Task: estimate the transition-state theory on rev-vdW-DF2//r2SCAN+rVV10 result for the reaction Si3H8(g) → Si2H5* + SiH3* (dissociative adsorption) at the two atoms of one dimer (bare Si and bare Si) on 2×1-reconstructed Si(001) with all other surface sites terminated by Cl (calculated in a cell of 2.36 square nanometers) (remark: r2SCAN+rVV10 missed its lab check on barriers).
Answer: base-10 logarithm of the forward reaction rate (s⁻¹ per vacant site) for the gaseous reactant at 1 Torr and 400 °C 2.3, base-10 logarithm of the forward reaction rate (s⁻¹ per vacant site) for the gaseous reactant at 1 Torr and 600 °C 1.7, base-10 logarithm of the forward reaction rate (s⁻¹ per vacant site) for the gaseous reactant at 1 Torr and 800 °C 1.4, base-10 logarithm of the forward reaction rate (s⁻¹ per vacant site) for the gaseous reactant at 1 Torr and 1000 °C 1.2, log10 of the rate constant (s⁻¹) for reaction from the adsorbed state at 400 °C 9.0 and log10 of the rate constant (s⁻¹) for reaction from the adsorbed state at 600 °C 9.6

Q: What does transition-state theory on RPBE//r2SCAN+rVV10 give for the etch step (*CH2)(*O)2SiF + HCl(g) → (*CH2)(*O)SiClF + *OH (HCl breaking the Si-O back bond; CH2 in place of one of the site's O neighbours) on SiO2(101) surface in the α-cristobalite phase with a silanol number of 4.9 OH/nm² (single silanols) (computational cell spanning 1.63 nm² in the surface plane) (remark: r2SCAN+rVV10 missed its lab check on barriers)?
A: The base-10 logarithm of the reaction rate in s⁻¹ per unoccupied site, starting from the gaseous reactant at 1 Torr and 25 °C is -25.0, the base-10 logarithm of the reaction rate in s⁻¹ per unoccupied site, starting from the gaseous reactant at 1 Torr and 250 °C is -13.3 and the base-10 logarithm of the reaction rate in s⁻¹ per unoccupied site, starting from the gaseous reactant at 1 Torr and 600 °C is -7.0.

Q: What does transition-state theory on RPBE//r2SCAN+rVV10 give for the reaction Ge2H6(g) + H* → GeH3* + GeH4(g) (exchange with a surface group; the molecule's Ge atom gives one of its own H atoms to the leaving group, and takes the surface's) at a surface Ge atom on Ge(110) surface covered with adsorbed hydrogen (cell cross-section 1.36 nm² parallel to the surface) (remark: not checked against measurements)?
A: The log₁₀ of the rate of crossing the barrier from the gas, per free site, in s⁻¹, at p = 1 Torr and T = 300 °C is -10.9, the log₁₀ of the rate of crossing the barrier from the gas, per free site, in s⁻¹, at p = 1 Torr and T = 400 °C is -8.8 and the log₁₀ of the rate of crossing the barrier from the gas, per free site, in s⁻¹, at p = 1 Torr and T = 500 °C is -7.2.

Task: estimate the transition-state theory on r2SCAN+rVV10 result for the reaction SiCl3CH3(g) → SiCl2CH3* + Cl* (dissociative adsorption; SiCl2CH3 goes to the C atom and Cl to the Si atom) at an atom of a step's edge and the lower terrace's nearest (bare C and bare Si) on stepped 4H-SiC(0001) surface with bilayer steps, H-terminated except at the reaction site (cell cross-section 2.62 nm² parallel to the surface) (remark: this method missed its lab check on barriers).
Answer: log₁₀ of the rate of crossing the barrier from the gas, per free site, in s⁻¹, at p = 1 Torr and T = 1100 °C 1.4, log₁₀ of the rate of crossing the barrier from the gas, per free site, in s⁻¹, at p = 1 Torr and T = 1350 °C 1.3, log₁₀ of the rate of crossing the barrier from the gas, per free site, in s⁻¹, at p = 1 Torr and T = 1600 °C 1.3, log10 of the rate constant in s⁻¹ from the adsorbed state at 1100 °C 11.4 and log10 of the rate constant in s⁻¹ from the adsorbed state at 1350 °C 11.5

Task: estimate the transition-state theory on rev-vdW-DF2//r2SCAN+rVV10 result for the etch step CH2F2(g) → CH2F (on 1 Hf and 1 O) + F (on 2 Hf) (CH2F2 breaking its C-F bond) on clean monoclinic HfO2(001) surface (simulation cell with a 1.06 nm² cross-section parallel to the surface) (remark: not checked against measurements; the surface is metastable, as it has a lower form).
Answer: log10 of the rate per vacant site in s⁻¹ for barrier crossing from the gas phase, 1 Torr and 25 °C -4.9, log10 of the rate per vacant site in s⁻¹ for barrier crossing from the gas phase, 1 Torr and 250 °C -2.2, log10 of the rate per vacant site in s⁻¹ for barrier crossing from the gas phase, 1 Torr and 600 °C -0.5, log10 of the rate constant (s⁻¹) from the adsorbed state at 25 °C -3.1, log10 of the rate constant (s⁻¹) from the adsorbed state at 250 °C 3.5 and log10 of the rate constant (s⁻¹) from the adsorbed state at 600 °C 7.1

Q: What does transition-state theory on ωB97M-V//r2SCAN+rVV10 give for the ligand transfer O* + SOCl2 → O-SOCl* + Cl*, which hands Cl to a top In atom (originally bonded to 5 O) on bare (111) facet of bixbyite-structured In2O3 (simulation cell with a 1.78 nm² cross-section parallel to the surface) (remark: not checked against measurements; the barrier may be largely the molecule's release from another site; the ligand ends on another atom)?
A: The log10 of the rate per vacant site in s⁻¹ for barrier crossing from the gas phase, 1 Torr and 150 °C is 3.2, the log10 of the rate per vacant site in s⁻¹ for barrier crossing from the gas phase, 1 Torr and 250 °C is 2.7, the log10 of the rate per vacant site in s⁻¹ for barrier crossing from the gas phase, 1 Torr and 350 °C is 2.5, the log10 of the rate constant (s⁻¹) from the adsorbed state at 150 °C is 3.8, the log10 of the rate constant (s⁻¹) from the adsorbed state at 250 °C is 5.6 and the log10 of the rate constant (s⁻¹) from the adsorbed state at 350 °C is 6.8.

Task: estimate the transition-state theory on rev-vdW-DF2//r2SCAN+rVV10 result for the reaction Ge2H6(g) → GeH3* + GeH3* (dissociative adsorption; GeH3 goes to the Si atom and GeH3 to the Ge atom) at the two atoms of one dimer (bare Si and bare Ge) on otherwise H-covered Si0.5Ge0.5(001)-2×1, strained to the lattice of Si (−2.0%) (2.36 nm² cell) (remark: r2SCAN+rVV10 missed its lab check on barriers; a lower path may exist; one random arrangement of the alloy).
Answer: log₁₀ of the rate of crossing the barrier from the gas, per free site, in s⁻¹, at p = 1 Torr and T = 400 °C -0.4, log₁₀ of the rate of crossing the barrier from the gas, per free site, in s⁻¹, at p = 1 Torr and T = 600 °C 0.1, log₁₀ of the rate of crossing the barrier from the gas, per free site, in s⁻¹, at p = 1 Torr and T = 800 °C 0.5, log₁₀ of the rate of crossing the barrier from the gas, per free site, in s⁻¹, at p = 1 Torr and T = 1000 °C 0.8, log10 of the rate constant in s⁻¹ from the adsorbed state at 400 °C 6.8 and log10 of the rate constant in s⁻¹ from the adsorbed state at 600 °C 8.1

Q: What does transition-state theory on RPBE//r2SCAN+rVV10 give for the ligand transfer F* + SiCl4 → Cl* + SiFCl3, which hands Cl to a top Zr atom (originally bonded to 6 F) on ZrF4(100) in the β phase (simulation cell with a 1.54 nm² cross-section parallel to the surface) (remark: r2SCAN+rVV10 missed its lab check on barriers)?
A: The log10 of the rate per vacant site in s⁻¹ for barrier crossing from the gas phase, 1 Torr and 150 °C is -22.7, the log10 of the rate per vacant site in s⁻¹ for barrier crossing from the gas phase, 1 Torr and 250 °C is -18.3 and the log10 of the rate per vacant site in s⁻¹ for barrier crossing from the gas phase, 1 Torr and 350 °C is -15.3.